Computed values

Hf6GaSi in #187 by TM => atomic volume 19 Å3/atom